Computed values

Sc5Bi4Te (I4/m)
functional: r2SCAN meta-GGA
unit-cell parameter a: 9.472 Å
unit cell dimension c: 5.992 Å
calculated density: 7.341 g/cm3
mean distance to the closest neighbouring atom: 2.982 Å
average distance between Bi and its 6 nearest neighbours: 2.992 Å

SrZnBiSb (I4/mmm)
functional: r2SCAN meta-GGA
unit-cell parameter a: 4.510 Å
unit cell dimension c: 22.86 Å
calculated density: 6.909 g/cm3
mean distance to the closest neighbouring atom: 3.049 Å
minimum nearest-neighbour distance: 2.773 Å

CsGeBiBr6 (P312), S_Br, 1 in 18
functional: DFT (PBEsol)
unit-cell parameter a: 7.200 Å
unit cell dimension c: 7.982 Å
average nearest-neighbor distance at the 2-coordinate dopant site: 2.427 Å
ΔV/V (per-atom volumes): -2.240 %

MoFe3Ir12 (P4/mmm)
functional: DFT (PBEsol)
remark: not the ground state
unit-cell parameter a: 3.799 Å
unit cell dimension c: 15.17 Å

UCuP2 (I4/mmm), As_P (4-fold site), 25% As
functional: DFT (PBEsol)
unit-cell parameter a: 3.780 Å
unit cell dimension c: 18.21 Å
average nearest-neighbor distance at the 4-coordinate dopant site: 2.479 Å
ΔV/V (per-atom volumes): 3.185 %

NbWMo2Se8 (Imm2)
functional: r2SCAN+rVV10
unit-cell parameter a: 3.347 Å
unit-cell parameter b: 25.95 Å
unit cell dimension c: 5.796 Å

BaSe3 (P21212), Br substituting for Se (site 2 of 3), 1 in 24
functional: r2SCAN meta-GGA
unit-cell parameter a: 8.719 Å
unit-cell parameter b: 10.80 Å
unit cell dimension c: 5.304 Å
⟨d_NN⟩ at the dopant site: 3.203 Å
ΔV/V (per-atom volumes): 0.879 %

D019 WCo3, Re_W, 1 in 6
functional: DFT (PBEsol)
unit-cell parameter a: 5.042 Å
unit cell dimension c: 4.037 Å
average nearest-neighbor distance at the 12-coordinate dopant site: 2.504 Å
ΔV/V (per-atom volumes): -0.334 %

double perovskite Sr2AlTaO6 (Fm-3m), Cr substituting for Al, 1 in 4
functional: r2SCAN meta-GGA
unit-cell parameter a: 7.822 Å
average nearest-neighbor distance at the 6-coordinate dopant site: 1.953 Å
ΔV/V (per-atom volumes): 1.079 %

Ca4N2ClI (R-3m)
functional: r2SCAN meta-GGA
unit-cell parameter a: 3.731 Å
unit cell dimension c: 41.47 Å

AgSn4 (P4/nbm)
functional: r2SCAN meta-GGA
unit-cell parameter a: 6.466 Å
unit cell dimension c: 6.187 Å
calculated density: 7.482 g/cm3
mean distance to the closest neighbouring atom: 2.929 Å
minimum nearest-neighbour distance: 2.929 Å

SnPtO4 (Cmmm)
functional: r2SCAN meta-GGA
unit-cell parameter a: 6.540 Å
unit-cell parameter b: 6.599 Å
unit cell dimension c: 3.198 Å
calculated density: 9.091 g/cm3
mean distance to the closest neighbouring atom: 2.010 Å
minimum nearest-neighbour distance: 1.993 Å